Calculated properties

* melt-quenched amorphous InGaZnO4 (quench rate 3 K/ps), O atom (neighbours Zn at 2.05 Å (which has 5 O), In at 2.10 Å (5 O), Zn at 2.14 Å (6 O), In at 2.45 Å (5 O); 2.91 Å from the defect) at an O vacancy (charge +1; the missing O was bonded to 3 In; nearest metals In at 1.8 Å, In at 2.3 Å, In at 2.4 Å, Ga at 2.9 Å and Ga at 3.5 Å): HSE06 on r2SCAN geometries (remark: a learned potential made the glass; it may ionize in a larger cell; this form is never the stable one in HSE06) net s spin on the atom (in its PAW sphere) 0.011 electrons, net p spin on the atom (in its PAW sphere) 0.075 electrons
* beta-silicon nitride, substitutional Al impurity at the Si site, net spin 1 μB at charge 0 and 0 μB at charge -1: HISS (remark: such values missed their lab check) vertical emission energy if radiative (electron capture at charge 0) 4.54 eV, vertical photoionization energy (electron release from charge -1) 6.51 eV, vertical emission energy if radiative (hole capture at charge -1) 0.12 eV, vertical photoionization energy (hole release from charge 0) 2.08 eV
* gas-phase ion-pair formation e⁻ + pyrrolidine → C4H8N⁺ (SMILES [CH]1CCCN1) + H⁻ + e⁻: CCSD(T)//ωB97X-D3(BJ) (remark: not checked against measurements) thermochemical threshold energy at 0 K 8.37 eV
* nonpolar o-phase (Pbcn) ZrO2 (100) film with 2 layers of metal ions and vacuum on both sides, indexed on a 5.0 × 5.6 × 5.2 Å cell, bare: r2SCAN+rVV10 (remark: not checked against measurements; the Pbcn crystal isn't quite a minimum; the film left that phase as it relaxed, and what it became depends on the search) excess stress per face along the cell's 5.18 Å edge (positive if tensile) 0.78 N/m, excess stress per face perpendicular to the cell's 5.18 Å edge (positive if tensile) 2.31 N/m, magnitude of the shear excess stress per face along the cell's 5.18 Å edge 4.71 N/m
* aqueous HCl + SiF3(N(SiH3)2) reaction that gives SiF3Cl + SiH3(NHSiH3), undissociated molecules at 1 mol/L in pure water, no explicit solvent: ωB97M-V/SMD//B3LYP-D4 (remark: checked against only a few measurements) Gibbs energy of reaction at 25 °C -6.5 kJ/mol, electronic energy of reaction -0.8 kJ/mol
* dissociation of adsorbed CH into C* and H* on Ru(10-11): rev-vdW-DF2 C-H distance in the transition state (breaking bond) 1.47 Å, magnitude of the transition state's imaginary frequency (rigid slab) 932 cm-1, net Bader charge on the adsorbate in the transition state -0.74 e, zero-point correction to the forward barrier -0.16 eV
* amorphous In-Zn-O with In:Zn = 2:1, In atom (bonded to 6 O; 3.26 Å from the defect) at an O vacancy (charge 0; the missing O was bonded to 3 In; nearest metals In at 1.4 Å, In at 2.1 Å, In at 2.4 Å, In at 3.3 Å and In at 3.3 Å): DFT (r2SCAN) (remark: not checked against measurements; a learned potential made the glass; with the core hole its sign may differ) initial-state In 1s binding-energy shift (relative to its element's mean in the defect-free film) -0.14 eV, initial-state In 1s binding-energy shift (relative to the same atom without the defect) -0.13 eV
* gaseous GeH2(iBu), name: dihydrido(isobutyl)germanium: ωB97X-D3(BJ) Hirshfeld charge on the Ge atom 0.19 e, Hirshfeld charge on each lone H on the central Ge -0.07 e, Hirshfeld charge on the isobutyl ligand -0.05 e, Hirshfeld spin population on the Ge atom 0.78, Hirshfeld spin population on each lone H on the central Ge 0.05, Hirshfeld spin population on the isobutyl ligand 0.11